When Lu5Pt3 in P63/mcm is calculated with r²SCAN, the vF is 2.91 10⁵ m/s.
We ran r²SCAN on Zr5NiSb3 in P6_3/mcm and found that its vF is 3.28 10⁵ m/s.
When Y3Ir in Pnma is calculated with r²SCAN, the vF is 1.75 10⁵ m/s.
When ZrNiSi3 in Cmmm is calculated with r²SCAN, the vF is 5.68 10⁵ m/s.
We ran r²SCAN on ThPt in Cmcm and found that its vF is 6.23 10⁵ m/s.
We ran r²SCAN on ReGa3 in P4_2/mnm and found that its vF is 2.16 10⁵ m/s.
When ThPaPt2 in P2_1/c is calculated with r²SCAN, the vF is 2.34 10⁵ m/s.